We ran r2SCAN+rVV10//rev-vdW-DF2 on the reaction IrCp(CO)2* + O* → Ir(CO)2* + cyclo[CH(O)CHCHCHCH]* on Ir(211) precovered with 7.7 O per nm² (in-plane cell area 1.82 nm²) (remark: the same calculation in rev-vdW-DF2 missed its lab check on clean surfaces' barriers; an adsorbed state may be short-lived; a lower path, on which other bonds change too, may exist; only an estimate, as no saddle converged) and found that its E_a relative to separately adsorbed reactants is 2.50 eV.